First-principles data

Q: What does PBEsol give for HfO2 [P42/nmc] (remark: doubtful)?
A: The hole mass (harmonic mean over directions) is 1.264 m_e.

Q: What does PBEsol give for SnSi6C7 [R3m, rhombohedral] (ε_biax = -1% in the (0001) plane)?
A: The hole mass (harmonic mean over directions) is 0.607 m_e, the energy relative to the unstrained cell is 3.810 meV/atom and the mean in-plane stress, positive in tension is -5.510 GPa.

Task: estimate the LDA result for Si2GeO6 [C222, orthorhombic] (remark: doubtful).
Answer: hole mass (harmonic mean over directions) 2.675 m_e

Q: What does PBE+D3(BJ) give for YTaBr7Cl [P1, triclinic] (ε_biax = +1.2% in the (100) plane) (remark: doubtful)?
A: The hole mass (harmonic mean over directions) is 1.609 m_e.

Task: estimate the PBEsol result for MgZnO2 [P3m1, trigonal] (+3% biaxial (0001) strain at constant perpendicular cell length).
Answer: hole mass (harmonic mean over directions) 0.812 m_e, energy relative to the unstrained cell 19.29 meV/atom and mean in-plane stress, positive in tension 8.399 GPa

Task: estimate the PBEsol result for a 2D sheet of BiSbSe3 (under an in-plane biaxial strain of +1.5%).
Answer: hole mass (harmonic mean over directions) 0.900 m_e, energy relative to the unstrained cell 3.353 meV/atom and mean in-plane stress, positive in tension 1.262 N/m

Task: estimate the WC result for Mo2S3Se [P3m1, trigonal] (ε_biax = +3% in the (0001) plane) (remark: doubtful: the gap is so narrow that the bands may be inverted).
Answer: hole mass (harmonic mean over directions) 0.635 m_e

Task: estimate the LDA result for scandium orthoaluminate [R3m, rhombohedral] (ε_[11-20] = +2%, uniaxial).
Answer: hole mass (harmonic mean over directions) 0.896 m_e

Q: What does LDA give for ZrTiN2O [Cc, monoclinic] (-3% biaxial (001) strain at constant perpendicular cell length)?
A: The hole mass (harmonic mean over directions) is 1.550 m_e.

Task: estimate the rVV10 result for Ge2Sc2Te5 [P-3m1, trigonal] (ε_[1-100] = +2%, uniaxial).
Answer: hole mass (harmonic mean over directions) 0.676 m_e, energy relative to the unstrained cell 2.277 meV/atom and uniaxial stress, positive in tension 1.220 GPa

Q: What does mBJ give for AlSb [F-43m] (-1.5% biaxial strain in the (110) plane)?
A: The hole mass (harmonic mean over directions) is 0.229 m_e.
In experiments on unstrained AlSb (F-43m), the hole mass is 0.4 m_e (mean value).

Task: estimate the PBEsol result for tausonite (strontium titanium oxide) (under 4 GPa pressure) (remark: doubtful).
Answer: hole mass (harmonic mean over directions) 1.097 m_e

Task: estimate the r2SCAN result for Tl5Cl9 [R-3c, rhombohedral] (under 6 GPa pressure).
Answer: hole mass (harmonic mean over directions) 1.698 m_e

Q: What does optB88-vdW give for cesium strontium chloride [Cm, monoclinic] (+1.5% strain along the [100] axis, no transverse cell relaxation) (remark: doubtful)?
A: The hole mass (harmonic mean over directions) is 2.170 m_e, the energy relative to the unstrained cell is 1.005 meV/atom and the uniaxial stress, positive in tension is 0.580 GPa.

Task: estimate the rSCAN result for titanium(IV) oxide [P3121, trigonal] (remark: doubtful).
Answer: hole mass (harmonic mean over directions) 1.710 m_e
When TiO2 (anatase, I41/amd) is measured, the hole mass is 0.8 m_e (298 K).

Q: What does PBE give for In4GaP4As [Cm, monoclinic]?
A: The hole mass (harmonic mean over directions) is 0.108 m_e.